We ran HSE06 on a neutral hydrogen interstitial (Hᵢ) in YNa₂KI₆ (R3) (pure-element reservoirs, 30-atom supercell) (remark: doubtful: it includes the strain energy of another functional's geometry) and found that its defect formation energy is 2.08 eV.
When In₂Ba₃Ge₂(100) surface (Immm) (8.9 Å thick) is calculated with WC (remark: doubtful: it includes the strain energy of another functional's geometry), the surface energy is 0.78 J/m2.
We ran SevenNet-0 (machine-learned potential) on TlRuF₆ (R3̄m) and found that its volume is 16.8 Å³/atom.
We ran GGA-PBEsol on CdHg3Se2Te2 (R3m) and found that its elastic constant C44 is 12.16 GPa, its Poisson's ratio (Hill average) is 0.362, its longitudinal speed of sound in a polycrystal is 2.941 km/s, its transverse speed of sound in a polycrystal is 1.368 km/s and its elastic Debye temperature is 145.2 K.
When PtNiZr₂ (Pmc2₁) is calculated with HSE06, the volume is 17.8 Å³/atom.
When In substituting for Ag (site 1 of 3) in SrMg2Ag9 (C2/m) (1 in 27) is calculated with PET-MAD-S 1.6 (machine-learned potential), the substitution energy is -0.23 eV.
When a neutral Au interstitial in Ta2O5 (Cmmm) (28-atom cell, from the pure elements) is calculated with PET-OMAD-S (machine-learned potential), the defect formation energy is 2.81 eV.
We ran HSE06 on ZnCoRhTa (I4̄m2) and found that its calculated band gap is 0.00 eV.
We ran PBEsol+DMFT on a neutral vanadium-site vacancy (v_V) in VAgSrTe₃ (P2₁/m) (simulation box of 24 atoms) and found that its largest lasting moment of a d shell in the paramagnet is 2.415 μB and its largest instantaneous moment of a d shell is 2.756 μB.
When Au₈Pd₃ (C2/m) is calculated with GGA-PBEsol, the energy of formation is -0.09 eV/atom.
When NiPd(001) surface (C2/m) (4.3 Å thick) is calculated with WC, the net moment is 0.55 μB/atom.
When the (100) face of bismuth oxyselenide (Bi₂O₂Se) (C2/c) (4.1 Å thick) is calculated with HSE06, the mean distance to the nearest neighbour is 2.243 Å, the distance between the film's outermost nuclei is 2.017 Å and the shortest distance between two atoms is 2.093 Å.